DFT results

HgCuI₃ (No. 20); r2SCAN+rVV10; magnetic moment: 0.00 μB per atom
Tl₂GeBr₄Cl₂ (No. 44); rev-vdW-DF2; magnetic moment: 0.00 μB per atom
Ta₄TiAs₃P₂ (No. 194); DFT-r2SCAN; magnetic moment: 0.00 μB per atom
La2Co3 (Cmce); DFT-r2SCAN; magnetic moment: 0.00 μB per atom
CuSnO3 (Cc); DFT-r2SCAN; magnetic moment: 0.00 μB per atom
CuPt-ordered GaSb₀.₅As₀.₅ (No. 160); DFT-PBE; magnetic moment: 0.00 μB per atom
Co₂AsO₆ (No. 136); DFT-PBE; magnetic moment: 0.12 μB per atom
ordered AuBr₀.₇₅Cl₀.₂₅ (No. 44); r2SCAN+D4; magnetic moment: 0.00 μB per atom
PbPtLi (No. 194); DFT-r2SCAN; magnetic moment: 0.00 μB per atom
K₂S (No. 194); DFT-r2SCAN; magnetic moment: 0.00 μB per atom
Mg₃Nd (No. 194); DFT-PBE (remark: 4f moments left out); magnetic moment: 0.00 μB per atom
PaF₅ (No. 85); r2SCAN+rVV10; magnetic moment: 0.00 μB per atom